r²SCAN gives Ga on Al's site next to S on N's site in wurtzite AlN (space group P63mc) (charge +1, atom: S with 3 Al at 2.20 to 2.26 Å and 1 Ga at 2.23 Å, part of the defect) a QTAIM atomic charge of S in the ground state of -1.52 e.